At the r2SCAN level, the point defect S_i in MoN (space group Pnma, #62) (ground-state site, kick-out geometry with S on the N site, S neighbors: 6 Mo and 7 N, matrix N shifted off-lattice) shows a d_min(S-Mo) of 2.33 angstrom, a d_min(S-N) of 2.74 angstrom and an off-centre distance of sulfur from the closest ideal nitrogen site (vacated) of 0.03 angstrom.